DFT results

Crystal	Symmetry	System	Functional	Remark	Result
anatase TiO2 with 4 Sc for Ti and 4 Sb for Ti in 8 formula units	-	lowest arrangement found, stress-free, space group I-4m2, the ideal anatase cell's axes a ≤ b, single domain at 0 K and fixed strain	PBEsol	the same calculation in r2SCAN+rVV10 missed its lab check	large-signal εr (E ∥ b, ±1 MV/cm) 11.2; induced polarisation along the b axis at 1 MV/cm 0.90 μC/cm²; energy storage density at 1 MV/cm along b 0.45 J/cm³
NH3 adsorbed on β-Si3N4(0001) with 6.0 OH and 6.0 NH per nm²	-	coverage 0.67 per nm², intact	RPBE-D3//r²SCAN+rVV10	not checked against measurements; the surface is metastable, as it has a lower form	adsorption energy (negative if bound) -0.62 eV
the reaction CCO* → CO* + C* on Ru(10-15)	-	-	rev-vdW-DF2	this method missed its lab check	activation energy from the adsorbed reactant 0.57 eV
amorphous InGaZnO4 surface bearing 6.9 OH groups per nm²	-	reaction O-H* + Hf(NMe2)4 → O-Hf(NMe2)3* + HNMe2 (first ligand exchange), A = 1.16 nm² per surface cell	rev-vdW-DF2//r²SCAN+rVV10	not checked against measurements; one patch of a glass that a learned potential made	ΔE_rxn from the separated reactants to the separated products -1.41 eV; overall reaction energy at the best site found, separated reactants to separated products -2.09 eV; reaction energy from separated reactants to adsorbed products, before desorption -2.22 eV; desorption energy of the gaseous product 0.81 eV
alpha-quartz SiO2	-	v_Si-F_O, defect charge of -3	r2SCAN	such values missed their lab check; an unsure alignment	initial-state ΔEB(O 1s) w.r.t. perfect crystal (one atom at r = 3.0 Å from defect center, higher-valued of 2 site types at this r) -2.09 eV; defect-induced change in the 1s binding energy of one oxygen atom 4.2 Å from the center of the defect (initial-state model, relative to the perfect crystal) -2.73 eV; defect-induced change in the 1s binding energy of one oxygen atom 4.4 Å from the center of the defect (initial-state model, relative to the perfect crystal) -5.29 eV; defect-induced change in the 1s binding energy of one oxygen atom 4.6 Å from the center of the defect (initial-state model, relative to the perfect crystal) -2.49 eV; defect-induced change in the 1s binding energy of one oxygen atom 4.8 Å from the center of the defect (initial-state model, relative to the perfect crystal) -2.33 eV; defect-induced change in the 1s binding energy of one oxygen atom 6.0 Å from the center of the defect (initial-state model, relative to the perfect crystal) -3.04 eV
TiRh3	Pm-3m	averaged over orientations, single crystal with fully diffuse surfaces	r²SCAN + a Boltzmann size-effect model	not checked against measurements; its bulk resistivity comes from a calculation that missed its lab check	thin-film resistivity at 295 K and 5 nm thickness 19.3 μΩ·cm; thin-film resistivity at 295 K and 10 nm thickness 15.6 μΩ·cm; thin-film resistivity at 295 K and 20 nm thickness 13.7 μΩ·cm; thin-film resistivity at 295 K and 50 nm thickness 12.6 μΩ·cm
Bi4I	C2/m	r²SCAN geometry, b < c < a setting	HSE06 + Boltzmann transport with a constant mean free path	the same calculation in r2SCAN missed its lab check; without dispersion, so weakly bound layers or chains may lie too far apart; the mean Hall coefficient's sign depends on the scattering that is assumed; so anisotropic that a polycrystal's value can lie far from the mean	orientation-averaged normal Hall coefficient at 295 K (low field, negative for n-type conduction) 21.1 ×10⁻¹⁰ m³/C
F atom transfer from adsorbed Al(CH3)F2 to the Al-terminated Al3Ta(110) surface, leaving Al(CH3)F*	-	-	harmonic transition-state theory on rev-vdW-DF2	this method missed its lab check on barriers	log10 kf(200 °C) in s⁻¹ 5.7; log10 kf(300 °C) in s⁻¹ 7.1; log10 kf(400 °C) in s⁻¹ 8.1; log10(k_rev/s⁻¹) at 300 °C, per site at unit coverages 13.1; log10 of the reaction probability per incident gas molecule at 300 °C 0.0
monoclinic ZrO2	P2_1/c	Al_Zr, N_defect = 1e20 cm^-3, charge state -1, free-carrier scattering omitted	r²SCAN + T-matrix and Boltzmann transport	this method missed its lab check on dopants that give free carriers; the host's anharmonic force constants fit less well than usual	mean phonon-defect scattering rate τ⁻¹ at 1.5 THz from the mass perturbation VM alone 0.23 ns⁻¹; mean phonon-defect scattering rate τ⁻¹ at 2 THz from the mass perturbation VM alone 0.70 ns⁻¹; mean phonon-defect scattering rate τ⁻¹ at 3 THz from the mass perturbation VM alone 3.9 ns⁻¹; mean phonon-defect scattering rate τ⁻¹ at 4 THz from the mass perturbation VM alone 12 ns⁻¹; mean phonon-defect scattering rate τ⁻¹ at 6 THz from the mass perturbation VM alone 53 ns⁻¹; mean phonon-defect scattering rate τ⁻¹ at 8 THz from the mass perturbation VM alone 51 ns⁻¹
amorphous In-Ga-Zn oxide (In:Ga:Zn = 2:1:1)	-	O atom (bonded to 2 In and 2 Zn at 1.92 to 2.17 Å), defect-free, quenched sample 1	r²SCAN with semicore states	such values missed their lab check; a learned potential made the glass; the sign means little, as η is near 1	¹⁷O QCC (C_Q) 1.47 MHz
amorphous In-Zn-O with In:Zn = 5:1	-	Zn atom (bonded to 4 O; 3.40 Å from the defect) at an O vacancy (charge +2; the missing O was bonded to 4 In and 1 Zn; nearest metals Zn at 2.2 Å, In at 2.5 Å, In at 2.6 Å, In at 2.7 Å and In at 2.8 Å)	r2SCAN	not checked against measurements; a learned potential made the glass; without the cell's charged background, about 0.2 eV higher per unit of positive charge; with the core hole its sign may differ	Zn 1s binding energy shift without final-state effects, relative to the Zn average in the defect-free film 0.32 eV; initial-state ΔBE(Zn 1s) vs. the same atom without the defect 0.14 eV
Nb2 cluster on H-terminated Si(111) (one H per top Si atom)	-	best structure found, including reacted configurations	rev-vdW-DF2	the same calculation in r2SCAN+rVV10 missed its lab check; it reacts with the surface, and a lower structure may well be missing	average adatom–adatom binding energy per atom of the cluster, isolated-adatom reference (positive = attractive) 0.94 eV; energy per atom above the bulk-metal reference 2.48 eV
B3 (zinc blende) AlN substitutionally doped with 2.08 cation% Mg and 2.08 anion% O	-	zero pressure, one Al47MgN47O SQS	PBEsol	not checked against measurements	energy referenced to the wurtzite polymorph 46.2 meV per formula unit
monoclinic (P21/c) ZrO2 with Si on 6.25% of the cation sites	-	clamped to the polar phase's (001) plane at +3% biaxial strain, in its own lowest orientation, one quasi-random Zr30Si2O64 cell	LDA	not checked against measurements	mean strain-clamped static permittivity, electronic plus ionic 18.9; static permittivity normal to the film at fixed strain, with its long axis in the film's plane and its twofold axis in the film's plane 20.5; tr(ε∞)/3 5.15; ε_min^S (static, smallest principal value) 16.6; middle principal static relative permittivity at fixed strain 19.6; maximum principal value of the clamped static dielectric tensor (constant strain) 20.5
I atom loss from gas-phase SiI3⁻ to give SiI2⁻	-	-	ωB97M-V//ωB97X-D3(BJ)	not checked against measurements	dissociation energy at 0 K 3.02 eV
reaction H2* → 2 H* on Mo(110) precovered with 2.3 PhEt per nm²	-	1.75 nm² cell, PhEt: ethylbenzene	harmonic transition-state theory on rev-vdW-DF2	this method missed its lab check on clean surfaces' barriers	log10(k_rev/s⁻¹) at 300 °C, per site at unit coverages 4.9; common logarithm of the reaction probability per surface collision from the gas phase at 300 °C, layer blocking not included 0.0
bare TiC(100)	-	etch step HCl(g) → Cl (on 1 Ti) + H (on 1 C) (HCl breaking its H-Cl bond), 1.21 nm² cell	r²SCAN+rVV10	-	zero-point correction to ΔEr, infinitely separated reactants to product 0.05 eV
Co(CO)3(NO) adsorbed on Si0.5Ge0.5(100)-(2×1), with one H on each dimer atom	-	coverage 0.82 per nm², intact	r²SCAN+rVV10	one random arrangement of the alloy	distortion energy of the surface on adsorption 0.01 eV; energy cost of distorting the adsorbate from its free geometry to its adsorbed geometry 0.01 eV; interaction energy (E_int) of the distorted fragments, adsorbate and surface -0.36 eV; nonlocal correlation contribution to the adsorption energy (dispersion) -0.29 eV
LaNi4Si	Cmmm	r2SCAN cell and atomic positions, with b > a > c	HSE06	-	areal ballistic conductance for transport normal to the (111) plane 0.544 ×10¹⁵ S/m²
C2H4 adsorbate on a clean NiAl(110) substrate	-	coverage 1.08 × 10¹⁴ cm⁻², molecular state	RPBE	-	shortest bond from adsorbate C to surface Ni 2.14 Å
amorphous In-Ga-O with In:Ga = 1:1	-	O atom (bonded to 3 In; 2.71 Å from the defect) at an O vacancy holding one H (charge -1; as H on metal; the missing O was bonded to 4 In; nearest metals In at 2.1 Å, In at 2.3 Å, In at 2.3 Å, In at 2.6 Å and Ga at 3.1 Å)	r2SCAN	such values missed their lab check; a learned potential made the glass; it may ionize in a larger cell; metals trap two of the electrons, and in HSE06 such forms are almost never as stable as charge +1	¹⁷O QCC (C_Q) 4.96 MHz; EFG tensor asymmetry 0.47
gas-phase dissociative ionization e⁻ + HfCl4(NMe3) → HfCl3(NMe3)⁺ + Cl + 2 e⁻	-	-	B2GP-PLYP-D3(BJ)//ωB97X-D3(BJ)	not checked against measurements	thermochemical threshold at 0 K 10.44 eV
vacancy-compensated Ba-doped ZrO2 (monoclinic, P21/c) with 6.25% Ba on cation sites and 3.12% vacancies on O sites	-	epitaxially strained to the (111) plane of the polar phase at -2% biaxial strain, in its own lowest-energy orientation, single Zr30Ba2O62 SQS	r²SCAN+rVV10	-	average Bader charge of Ba 1.53 e; average Bader charge of Zr 2.67 e; average Bader charge of O -1.34 e
HCl* dissociation to Cl* and H* on the Si-terminated (112) surface of tetragonal WSi2	-	-	r²SCAN+rVV10//rev-vdW-DF2	not checked against measurements	reaction energy for separately adsorbed reactants and products -2.06 eV